Calculations on monoclinic ordered TiGe0.5Si1.5 (space group #5) with PBE yield a mean density of states in a window of roughly ±0.2 eV centred on EF of 0.360 states/eV per atom.

Calculations on monoclinic Mo2WS4Se2 (space group #8) with GFN1-xTB (tight binding) (remark: doubtful) yield an electron effective mass of 1.04 m_e.

With PET-MAD-S 1.6 (machine-learned potential), we obtain for In5GaP5Sb (space group P3m1) a formation energy of -0.31 eV/atom.

Calculations on InScB2S6 (space group R-3) with r2SCAN yield a calculated bandgap energy of 1.62 eV.